crystal, symmetry, system, theory, remark, effective mass of electrons [m_e]
Bi₂Te₃, R3̄m, "2D form, 2-layer stack", r2SCAN+rVV10, -, 0.10
delta-GaSe, P63mc, "sheet, 2 layers", rev-vdW-DF2, -, 0.13
YTaO₄, P2₁/c, -, PBEsol, -, 0.63
ordered Zr₀.₇₅Ti₀.₂₅O₂, I4̄2m, -, PBEsol, doubtful, 2.75
LaYNb2O8, C2, -, PBEsol, doubtful, 1.28
ordered GeSe₀.₂₅S₀.₇₅, R3m, -, GLLB-SC, -, 0.34
Cd₄Zn₄Se₃Te₅, Pm, -, PW91, -, 0.07
InGaAl₄B₂P₈, Pm, -, PBEsol, -, 0.35
Pb₃STe₂, I4/mmm, -, LDA, doubtful: the gap is so narrow that the bands may be inverted, 0.15